First-principles data

formula, space group, system, functional, remark, result
slab of Al0.25Ga0.75N with Si3N4-covered polar faces, -, Si atom (bonded to 1 H at 1.42 Å and 3 N at 1.75 to 1.78 Å; bonded to the added H; 5.7 Å into the amorphous Si3N4 from the interface at the metal face (0001) of Al0.25Ga0.75N) at interstitial H (charge -1; 5.4 Å into the amorphous Si3N4 from the interface at the N face (000-1) of Al0.25Ga0.75N) in a stack, HSE06 ΔSCF, atoms' shifts narrowly missed their lab check; one small model of the interface; includes a wider rearrangement of the stack; the frozen core made Si's shifts 12% too large in test molecules, E_B − ⟨E_B⟩ for Si 2p (average taken inside the amorphous Si3N4 without the defect) -1.08 eV
wurtzite GaN, P63mc, "F on N's site next to Fe on Ga's site, charge +1, spin 2, about Cs symmetry, nucleus: Ga with 4 N at 1.91 to 1.95 Å, 3.31 Å from the atom with the most spin", PBEsol on HSE06 geometries, the isotropic part lacks core polarization, gallium-69 contact hyperfine constant 14.5 MHz; anisotropic part (A∥ − a_iso)/2 of the ⁶⁹Ga hyperfine interaction 1.41 MHz